{"formula": "bilayer of H-MoSeTe (Se-Mo-Te from the bottom) sliding from AbA BcB to AbA CaC stacking", "case": "sites lettered from the bottom, anions in capitals", "xc": "rev-vdW-DF2", "remark": "not checked against measurements; sensitive to the choice of valence shells", "interlayer binding energy (in AbA BcB stacking) [meV/Å²]": 23.60, "Eb for sliding out of AbA BcB stacking [meV per unit cell]": 24.42, "sliding barrier per area (out of AbA BcB stacking) [meV/Å²]": 2.427, "barrier to interlayer sliding (initial stacking AbA CaC) [meV per unit cell]": 15.11, "peak interlayer shear stress (out of AbA BcB stacking) [MPa]": 594}
{"formula": "clean m-ZrO₂(1̄11)", "case": "Cl atom (in Cl3Ti; bonded to Ti, and to Zr of the surface) of the adsorbed product of the step TiCl3* → TiCl2* + Cl* (earlier: TiCl4 dissociates at its bond to Cl), coverage 0.75 per nm²", "xc": "r2SCAN ΔSCF on r2SCAN+rVV10 geometries", "remark": "its lab check passed, but had no case like this; the product may have lower forms", "Cl 2p3/2 core-level binding energy (CLBE, from the surface's pre-adsorption vacuum level, aligned to one measured peak) [eV]": 204.34}